First-principles data

Sc3Zr2TiCo6 [Cmmm] (-1.2% biaxial strain in the (001) plane) was studied in PET-OMat-S (machine-learned potential), where its lowest zone-center optical phonon frequency (negative if imaginary) equals 105.2 cm⁻¹.

Within DFT (PBEsol), stannite Cu2ZnSiTe4 [I-42m] (at 6 GPa) is found to have a lowest zone-center optical phonon frequency (negative if imaginary) of 39.28 cm⁻¹.